Simulation summary

## the reaction MoO2Br2* + Al* → MoO2Br* + AlBr* on Mo(321) precovered with 5.4 Al per nm², 1.11 nm² cell
harmonic transition-state theory on r2SCAN+rVV10//rev-vdW-DF2 results
remark: the same calculation in rev-vdW-DF2 missed its lab check on clean surfaces' barriers; it may split as it lands; may be too fast, as any rise to the separated fragments isn't counted
base-10 logarithm of the per-site forward rate constant in s⁻¹ at 200 °C and unit coverages: 8.5
base-10 logarithm of the per-site forward rate constant in s⁻¹ at 300 °C and unit coverages: 9.2
base-10 logarithm of the per-site forward rate constant in s⁻¹ at 400 °C and unit coverages: 9.7

## reaction HI* → H* + I* on Rh(111) precovered with 2.5 Me-amd per nm², 1.57 nm² cell, Me-amd: N,N'-dimethylacetamidinate
harmonic transition-state theory on RPBE//rev-vdW-DF2 results
remark: the saddle is mainly another motion than the bond's breaking; the reactant is unbound in this method, so this means little
log10 k_fwd (s⁻¹) at 200 °C: 11.7
log10 k_fwd (s⁻¹) at 300 °C: 11.9
log10 k_fwd (s⁻¹) at 400 °C: 12.0

## reaction Ir(MeCp)(chd)* → Ir(chd)* + (MeCp)* on Ir(111) precovered with 7.4 O per nm², 1.61 nm² cell, chd: 1,3-cyclohexadiene
harmonic transition-state theory on optB88-vdW//rev-vdW-DF2 results
remark: the same calculation in rev-vdW-DF2 missed its lab check on clean surfaces' barriers; an adsorbed state may be short-lived; the path may rise further; only an estimate, as no saddle converged; may be too fast, as any rise to the separated fragments isn't counted
log10 k_fwd (s⁻¹) at 200 °C: 4.0
log10 k_fwd (s⁻¹) at 300 °C: 5.6
log10 k_fwd (s⁻¹) at 400 °C: 6.7

## formation of Ru(CH3C(O)CHC(CH2)O)(acac)2* + H* from Ru(acac)3* on Ru(10-11), acac: acetylacetonate
harmonic transition-state theory on optB88-vdW//rev-vdW-DF2 results
remark: the same calculation in rev-vdW-DF2 missed its lab check on barriers; close to its periodic image, so may depend on the cell's size
log10 k_fwd (s⁻¹) at 200 °C: 12.2
log10 k_fwd (s⁻¹) at 300 °C: 12.3
log10 k_fwd (s⁻¹) at 400 °C: 12.4
log10 kb (s⁻¹ per site, unit coverages) at 300 °C: 6.2

## the reaction Mo(N(CH3)2)4* → Mo(N(CH3)2)3* + N(CH3)2* on Si-terminated tetragonal MoSi2(112) precovered with 4.8 CH3 per nm², 1.65 nm² cell
harmonic transition-state theory on optB88-vdW//rev-vdW-DF2 results
remark: the same calculation in rev-vdW-DF2 missed its lab check on clean surfaces' barriers; the surface itself rearranges; the layer rearranges into a higher form than its reference, and a lower one may exist; DFT didn't follow the whole path; may be too fast, as any rise to the separated fragments isn't counted
log10 k_fwd (s⁻¹) at 200 °C: -15.6
log10 k_fwd (s⁻¹) at 300 °C: -11.3
log10 k_fwd (s⁻¹) at 400 °C: -8.3
log10 of the reactive sticking coefficient at 300 °C, neglecting site blocking by the layer: -21.9

## the reaction SiHI3* → SiHI2* + I* on Ni-terminated δ-Ni2Si(100) (axes b < a < c) precovered with 2.9 PF3 per nm², 1.05 nm² cell
harmonic transition-state theory on rev-vdW-DF2 results
remark: this method missed its lab check on clean surfaces' barriers; the layer rearranges into a higher form than its reference, and a lower one may exist; an adsorbate has partly split; an adsorbed state may be short-lived
log10 k_fwd (s⁻¹) at 200 °C: 9.4
log10 k_fwd (s⁻¹) at 300 °C: 10.0
log10 k_fwd (s⁻¹) at 400 °C: 10.3

## dissociation of adsorbed N(CH3)2 into adsorbed CH3NCH2 and H on Ni/Si-terminated NiSi(010) (b < a < c setting)
harmonic transition-state theory on rev-vdW-DF2 results
remark: this method missed its lab check on barriers; the barrier may be too low, as DFT didn't follow the whole path
log10 k_fwd (s⁻¹) at 200 °C: 6.6
log10 k_fwd (s⁻¹) at 300 °C: 7.8
log10 k_fwd (s⁻¹) at 400 °C: 8.6
log10 kb (s⁻¹ per site, unit coverages) at 300 °C: 3.1

## the reaction C2H4* → 2 CH2* on Al/Ru-terminated RuAl(110)
harmonic transition-state theory on rev-vdW-DF2 results
remark: this method missed its lab check on barriers
log10 k_fwd (s⁻¹) at 200 °C: 1.4
log10 k_fwd (s⁻¹) at 300 °C: 3.4
log10 k_fwd (s⁻¹) at 400 °C: 4.9
log10 kb (s⁻¹ per site, unit coverages) at 300 °C: 4.7
log10 of the reaction probability per incident gas molecule at 300 °C: -1.4